{"compound": "C", "space_group": "Fd-3m, no. 227", "system": "As on a lattice site paired with a C vacancy (As(C)–v(C)), spin-1 center with charge +1, near-D3d configuration", "method": "DD-PBE0 on HSE06 geometries", "remark": "such values missed their lab check; not corrected for spin contamination", "DSS [MHz]": 841, "absolute value of the rhombic ZFS parameter E (spin-spin part) [MHz]": 0.00}
{"compound": "rutile TiO2", "space_group": "P42/mnm, no. 136", "system": "missing Ti atom (v(Ti)), 0 charge state, S = 1, near-C1 symmetry", "method": "HSE06", "remark": "such values missed their lab check; the state is in doubt; not corrected for spin contamination", "DSS [MHz]": 56217, "absolute value of the rhombic ZFS parameter E (spin-spin part) [MHz]": 460}
{"compound": "4H-SiC", "system": "O incorporated on the C sublattice paired with a missing Si atom (O(C)–v(Si)), 4H structure, spin-1 center with net charge 0, h site of the C sublattice and k site of the Si sublattice, roughly Cs symmetry", "method": "HSE06", "remark": "such values missed their lab check; not corrected for spin contamination", "DSS [MHz]": 1822, "absolute value of the rhombic ZFS parameter E (spin-spin part) [MHz]": 296}
{"compound": "MgO", "system": "P incorporated on the O sublattice (P(O)), spin-1 center with charge +1, near-D3d configuration", "method": "PBEsol on HSE06 geometries", "remark": "such values missed their lab check; not corrected for spin contamination", "DSS [MHz]": 6705, "absolute value of the rhombic ZFS parameter E (spin-spin part) [MHz]": 0.00}
{"compound": "c-BN", "system": "missing B atom paired with a missing N atom (v(B)–v(N)), charge state +2, S = 1, approximately C_3v symmetry", "method": "HSE06", "remark": "such values missed their lab check; not corrected for spin contamination", "DSS [MHz]": 4052, "absolute value of the rhombic ZFS parameter E (spin-spin part) [MHz]": 0.00}
{"compound": "AlN", "system": "Al-on-N antisite (Al(N)), charge state 0, S = 1, approximately C_3v symmetry", "method": "DD-PBE0 on HSE06 geometries", "remark": "such values missed their lab check; not corrected for spin contamination", "DSS [MHz]": 3613, "absolute value of the rhombic ZFS parameter E (spin-spin part) [MHz]": 0.00}
{"compound": "α-quartz SiO2", "system": "N incorporated on the O sublattice (N(O)), +1 charge state, S = 1, near-C1 symmetry", "method": "HSE06", "remark": "such values missed their lab check; HSE06, which gave the structure, may spread the hole too far; not corrected for spin contamination", "DSS [MHz]": 49897, "absolute value of the rhombic ZFS parameter E (spin-spin part) [MHz]": 263}
{"compound": "Si", "system": "Sn on a lattice site paired with a Si vacancy (Sn(Si)–v(Si)), spin-1 center with charge 0, near-D3d configuration", "method": "PBEsol on HSE06 geometries", "remark": "such values missed their lab check; the ground state is unsure; not corrected for spin contamination; values under 150 MHz may be the supercell's", "DSS [MHz]": 135, "absolute value of the rhombic ZFS parameter E (spin-spin part) [MHz]": 0.00}